Simulation summary

compound; space group; case; theory; remark; energy of substitution [eV]
PtAg3; Pm-3m; gold at the platinum position (AuPt), 1/8 substitution; HSE06; -; -0.25
L12 TiIr3; Pm-3m; Mo substituting for Ti, 1 in 8; HSE06; doubtful: it includes the strain energy of another functional's geometry; 1.30
Sn3PO4F3; R3; arsenic at the phosphorus position (AsP), 1/4 substitution; HSE06; -; 4.00
In5Al2N3As4; R3m; magnesium at the indium position (MgIn) (site 5 of 5), 1/15 substitution; SG4; doubtful: it includes the strain energy of another functional's geometry; -0.87
Pt5Al3; Pbam; cobalt at the platinum position (CoPt) (next to 5 Al and 7 Pt), 1/20 substitution; HSE06; doubtful: it includes the strain energy of another functional's geometry; 1.61
ordered ZrS1.5Se0.5; -; chlorine at the sulfur position (ClS) (site 1 of 3) in a sheet, 1/18 substitution; r2SCAN+D3(BJ)-ATM; doubtful: it includes the strain energy of another functional's geometry; -0.31
Heusler NbNi2Ga; Fm-3m; Hf substituting for Nb, 1 in 8; PBEsol; -; -0.90
2H-CuAlO2; P63/mmc; Ag substituting for Cu, 1 in 8; r²SCAN; -; 0.62